We ran r2SCAN on the Ir-Al compound Ir2Al5 [P6_3/mmc] and found that its L* is 74, its color coordinate a* is -2, its b* value is 7 and its colour coordinate C* (CIELAB) is 7. We ran r²SCAN+rVV10 on CsPd2Cl8 [P2/m] and found that its mean atomic volume is 28.2 A^3/atom. When Nb4SnC2Bi [P-6m2] is calculated with r2SCAN, the shortest Nb–C bond length is 2.21 Å, the shortest Nb–Sn bond length is 2.98 Å and the shortest Nb–Bi bond length is 3.02 Å. When the Mn-Ni-Al compound MnNi6Al5 [Cmmm] is calculated with r2SCAN, the elastic modulus c11 is 318 GPa, the elastic modulus c12 is 51.3 GPa, the elastic modulus c13 is 148 GPa, the elastic modulus c22 is 316 GPa, the elastic modulus c23 is 146 GPa and the elastic modulus c33 is 223 GPa. When ordered Cs0.8Rb0.2H [R-3m] is calculated with r²SCAN+rVV10 shifted to the HSE06 gap, the static index of refraction (electronic only) is 1.69, the ion-clamped dielectric constant is 2.86, the n at 589 nm is 1.75, the optical birefringence (λ → ∞) is 0.002, the Δn at 589 nm is 0.002 and the Vd is 14. When magnesium zirconium antimonide (MgZr5Sb3) [P6_3/mcm] is calculated with r2SCAN, the bulk modulus B is 110 GPa. We ran r²SCAN+U on magnesium manganese vanadium oxide (MgMnV2O6) [C2/c] and found that its electric field gradient (EFG) Vzz at magnesium nuclei is -0.96 ×10²¹ V/m², its Mg-site field-gradient asymmetry parameter is 0.44, its magnitude of the Mg quadrupole coupling constant is 4.63 MHz, its frequency of the uppermost Mg NQR line is 1.34 MHz, its electric field gradient (EFG) Vzz at manganese nuclei is -2.01 ×10²¹ V/m² and its Mn-site field-gradient asymmetry parameter is 0.74. We ran HSE06 on NbBr2Cl2 [Immm] and found that its theoretical band gap is 2.02 eV. We ran HSE06 on NiAlW2O8 [P1] and found that its highest Ni on-site moment magnitude within atom-centered spheres is 1.67 μB and its highest W on-site moment magnitude within atom-centered spheres is 0.36 μB. We ran r2SCAN on Ag2HfP2O8 [P-3] and found that its E_f is -2.25 eV per atom. We ran r2SCAN on the Ca-Ag-Zn compound Ca2Ag5Zn5 [Pmmm] and found that its theoretical band gap is 0.00 eV. We ran r2SCAN on YRh3 [R-3m] and found that its partial DOS of Y 4d states at EF per eV and Y atom is 0.31 and its partial DOS of Rh 4d states at EF per eV and Rh atom is 1.00. When zirconium iridium boride (ZrIrB4) [Pbam] is calculated with r2SCAN, the mean atoms-in-molecules (AIM) charge on Zr is 1.90 e, the mean atoms-in-molecules (AIM) charge on Ir is -0.43 e and the mean atoms-in-molecules (AIM) charge on B is -0.37 e. We ran r²SCAN+SOC on Ba3Ge2P4 [C2/c] and found that its spin-splitting energy ΔE (VB) is 0.00 meV, its α (VB spin splitting) is 0.00 eV Å, its magnitude of the conduction-band spin splitting is 0.00 meV and its k-linear conduction-band spin-splitting coefficient is 0.00 eV Å. When MgGeP [P-3m1] is calculated with r2SCAN, the mean atoms-in-molecules (AIM) charge on Mg is 1.62 e, the mean atoms-in-molecules (AIM) charge on Ge is 0.20 e and the mean atoms-in-molecules (AIM) charge on P is -1.82 e. When the Zr-Ni-Rh-Pd compound ZrNiRhPd [Pmmm] is calculated with r2SCAN, the electric field gradient (EFG) Vzz at zirconium nuclei is 0.78 ×10²¹ V/m², the Zr-site field-gradient asymmetry parameter is 0.58, the magnitude of the Zr quadrupole coupling constant is 3.34 MHz, the frequency of the uppermost Zr NQR line is 0.947 MHz, the electric field gradient (EFG) Vzz at nickel nuclei is 1.32 ×10²¹ V/m² and the Ni-site field-gradient asymmetry parameter is 0.73. We ran r2SCAN on the Mg-Au-Bi compound Mg6AuBi2 [P-62m] and found that its avg. Im ε_inter for λ from 800 to 2500 nm is 16. When Hg3Cd3Sb2Br6 [P-3m1] is calculated with r²SCAN+rVV10, the Sb 5p orbital occupancy per atom is 4.0, the centroid of the occupied Sb 5p PDOS (E_VBM = 0) is -1.41 eV, the Br 4p orbital occupancy per atom is 5.7 and the centroid of the occupied Br 4p PDOS (E_VBM = 0) is -2.20 eV. We ran r²SCAN+rVV10 on calcium indium phosphide (CaInP) [P4/nmm] and found that its real permittivity ε′ at 633 nm is 4.3 and its ε″(633 nm) is 8.5. We ran r²SCAN+rVV10 on lithium thallium aluminum bromide (LiTlAl2Br8) [P-3] and found that its frequency of the uppermost Al NQR line is 0.117 MHz. We ran r²SCAN+rVV10 on silver gold tin selenide (AgAuSnSe4) [Imma] and found that its mean atomic volume is 24.6 A^3/atom. When palladium tin selenide (Pd4SnSe8) [F-43m] is calculated with r2SCAN, the density of states at the Fermi energy is 0.75 per eV per atom. We ran r²SCAN+U on GaCu2TbSr2O7 [Ima2] and found that its total mag. moment w/o 4f contribution is 0.00 μB per formula unit. We ran r²SCAN+rVV10 on potassium telluride (K2Te3) [Pnma] and found that its E_hull is 0.0 meV atom⁻¹, its cohesion energy is 2.73 eV per atom, its ρ is 4.16 g/cc and its spin-orbit-corrected formation energy per atom is -0.855 eV per atom. When MgRhIn5 [P4/mmm] is calculated with r2SCAN, the imaginary part of the interband dielectric function at 0.5 eV is 50, the imaginary part of the interband dielectric function at 0.75 eV is 57, the imaginary part of the interband dielectric function at 1 eV is 67, the imaginary part of the interband dielectric function at 1.25 eV is 54, the imaginary part of the interband dielectric function at 1.5 eV is 44 and the imaginary part of the interband dielectric function at 2 eV is 23. When Fe7P4 [P-6m2] is calculated with r2SCAN, the mean Bader atomic volume of iron is 10.0 Å³ and the mean Bader atomic volume of phosphorus is 14.3 Å³. We ran r²SCAN+U+rVV10 shifted to the HSE06 gap on thallium barium manganese chloride (TlBaMnCl5) [C2/c] and found that its static index of refraction (electronic only) is 1.72, its ion-clamped dielectric constant is 2.96, its n at 589 nm is 1.75, its optical birefringence (λ → ∞) is 0.053, its Δn at 589 nm is 0.059 and its Vd is 33. We ran r²SCAN+rVV10 shifted to the HSE06 gap on Tl2Ca(CO3)2 [R-3m] and found that its static index of refraction (electronic only) is 1.94, its ion-clamped dielectric constant is 3.76, its n at 589 nm is 1.99, its optical birefringence (λ → ∞) is 0.204, its Δn at 589 nm is 0.224 and its Vd is 26. When beta-BiB3O6 is calculated with r²SCAN+SOC, the spin-splitting energy ΔE (VB) is 0.00 meV, the α (VB spin splitting) is 0.00 eV Å, the magnitude of the conduction-band spin splitting is 0.00 meV and the k-linear conduction-band spin-splitting coefficient is 0.00 eV Å. When La2Rh3PtIn2 [P3m1] is calculated with r2SCAN, the L* is 79, the color coordinate a* is -3, the b* value is 2 and the colour coordinate C* (CIELAB) is 4. When strontium manganese oxide (Sr4Mn3O10) [Cmce] is calculated with r²SCAN+U shifted to the HSE06 gap, the refractive index na at 589 nm is 2.18, the b-axis refractive index at 589 nm is 2.26 and the refractive index at 589 nm for light polarized along c is 2.26. We ran r²SCAN+rVV10 on Bi3CrSe6 [P21/m] and found that its B/G is 2.56, its compressional wave velocity is 2.83 km/s, its S-wave velocity VS is 1.43 km/s, its Debye sound velocity vD is 1.61 km/s, its θ_Debye is 159 K and its minimum lattice thermal conductivity κ_min is 0.35 W/m·K.